Computed values

| crystal | space group | system | observed | functional | remark | result |
|---|---|---|---|---|---|---|
| omega-phase Ti | - | at 6 gigapascals | - | LAK | doubtful: the average over energy may be far from the value at the Fermi level itself, and can even change the other way | electronic density of states near the Fermi level (within about 0.2 eV) 0.659 states/eV per atom |
| AgIr | P-6m2 | in the IrCu lattice | - | PBE | - | electronic density of states near the Fermi level (within about 0.2 eV) 1.166 states/eV per atom; average band velocity magnitude at E_F 3.271 10⁵ m/s |
| CaCuO2 | P4/mmm | - | - | LDA | - | electronic density of states near the Fermi level (within about 0.2 eV) 0.173 states/eV per atom; average band velocity magnitude at E_F 6.751 10⁵ m/s |
| AgCuTi₂ | P3m1 | - | - | PBE | - | electronic density of states near the Fermi level (within about 0.2 eV) 0.845 states/eV per atom; average band velocity magnitude at E_F 1.972 10⁵ m/s |
| TaMoN | P4/nmm | - | - | r2SCAN | - | electronic density of states near the Fermi level (within about 0.2 eV) 0.245 states/eV per atom |
| CdO | Fm-3m | at 8 GPa | - | PBE | doubtful | electronic density of states near the Fermi level (within about 0.2 eV) 0.037 states/eV per atom |
| HfN₄Zr₃ | P-6m2 | - | - | LDA | - | electronic density of states near the Fermi level (within about 0.2 eV) 0.281 states/eV per atom |
| Pt | Fm-3m | - | plasma energy 5.15 eV (fcc, optical) | WC | - | electronic density of states near the Fermi level (within about 0.2 eV) 1.761 states/eV per atom; average band velocity magnitude at E_F 4.384 10⁵ m/s; unscreened plasma energy averaged over polarisation directions 8.886 eV; direction-averaged ρλ 3.461 10⁻¹⁶ Ω m² |
| CNbV | I-4m2 | - | - | LDA | - | electronic density of states near the Fermi level (within about 0.2 eV) 0.872 states/eV per atom |
| C₂NbTa | P-3m1 | - | - | LDA | - | electronic density of states near the Fermi level (within about 0.2 eV) 0.463 states/eV per atom; average band velocity magnitude at E_F 4.183 10⁵ m/s |
| AgZn | Fd-3m | on the lattice of LiZn | - | PBEsol | - | electronic density of states near the Fermi level (within about 0.2 eV) 0.228 states/eV per atom; average band velocity magnitude at E_F 14.67 10⁵ m/s |
| HfNW | P3m1 | - | - | PBE | - | electronic density of states near the Fermi level (within about 0.2 eV) 0.312 states/eV per atom; average band velocity magnitude at E_F 6.219 10⁵ m/s |
| AlB2-type B₂V | P6/mmm | - | - | r2SCAN | - | electronic density of states near the Fermi level (within about 0.2 eV) 0.380 states/eV per atom; average band velocity magnitude at E_F 5.062 10⁵ m/s |
| Ag₂CuSn | Fm-3m | in the LiAg₂Sn lattice | - | LAK | - | electronic density of states near the Fermi level (within about 0.2 eV) 0.235 states/eV per atom; average band velocity magnitude at E_F 11.58 10⁵ m/s |
| Heusler TiCu2In | Fm-3m | - | - | PBEsol | - | electronic density of states near the Fermi level (within about 0.2 eV) 0.474 states/eV per atom; average band velocity magnitude at E_F 4.531 10⁵ m/s; shear modulus (VRH average) 52.10 GPa; modulus of elasticity (Hill average) 138.5 GPa; C11 164.8 GPa; C12 120.6 GPa |
| RuPtAgGa | F-43m | on the lattice of RuPtAgAl | - | PBE | - | electronic density of states near the Fermi level (within about 0.2 eV) 0.916 states/eV per atom; average band velocity magnitude at E_F 3.416 10⁵ m/s |